Simulation summary

Crystal, Symmetry, Case, Functional, Result
BaY2ZnO5, Pnma, "(100) surface, ending in 2 O over Y", r²SCAN, outward relaxation of surface O atoms relative to the slab center -0.06 Å
SrBi2O6 (10-11) surface, "P-31m, no. 162", "O-terminated, with O and Bi beneath", r²SCAN, outward relaxation of surface O atoms relative to the slab center -0.07 Å
tetragonal copper manganese arsenide (0 0 1) surface, -, "Mn-terminated, with As beneath", r²SCAN, outward relaxation of surface Mn atoms relative to the slab center -0.24 Å
Chevrel-phase Mo3Te4 (10-11) surface, -, "Te-terminated, with Te and Mo beneath", r²SCAN, outward relaxation of surface Te atoms relative to the slab center -0.01 Å
Ag3SnP7 (0 1 0) surface, "P2_1/m, no. 11", "terminated by a half layer of AgSnP, with Ag beneath", r²SCAN, outward relaxation of surface Sn atoms relative to the slab center -0.42 Å; outward relaxation of surface P atoms relative to the slab center -0.10 Å; outward relaxation of surface Ag atoms relative to the slab center -0.37 Å
CaIrZn3 (1 0 0) surface, "P4/nmm, no. 129", "terminated by a half layer of Zn, with CaIrZn beneath", r²SCAN, outward relaxation of surface Zn atoms relative to the slab center -0.25 Å
BaSr3Bi2O (1 1 0) surface, "I4mm, no. 107", "terminated by a half layer of Sr, with BaSrBi2O beneath", r2SCAN+rVV10, outward relaxation of surface Sr atoms relative to the slab center -0.30 Å
Ti6C3N2, C2/m, "(10-1) surface, ending in Ti over Ti4C3N2", r²SCAN, outward relaxation of surface Ti atoms relative to the slab center -0.15 Å
clinopyroxene NaInGe2O6 (1 1 0) surface, -, "O-terminated, with InO beneath", r²SCAN, outward relaxation of surface O atoms relative to the slab center 0.13 Å
Sc2Nb3Ge4 (0 0 1) surface, "Pnma, no. 62", "Nb-terminated, with 2 Ge beneath", r²SCAN, outward relaxation of surface Nb atoms relative to the slab center -0.20 Å
KSn(C2O4)F (1 0 0) surface, "P2_1/c, no. 14", "Sn-terminated, with O beneath", r2SCAN+rVV10, outward relaxation of surface Sn atoms relative to the slab center 0.10 Å
Y2NbRu2 (0 1 1) surface, "Immm, no. 71", "Y-terminated, with Ru beneath", r²SCAN, outward relaxation of surface Y atoms relative to the slab center -0.04 Å